Al diffusion along the coincidence interface of Ru(0001) with Ta-terminated WC-type TaN(0001), matched at 16:13 surface cells, rotated by 13.9°, TaN strained by 2.2% and 2.2%; r²SCAN (remark: this method missed its lab check; an idealized interface); migration energy of the Al–vacancy pair on Ru sites along [2$\bar{1}$$\bar{1}$0]: 2.29 eV; migration energy of the Al–vacancy pair on Ru sites along [01$\bar{1}$0]: 2.29 eV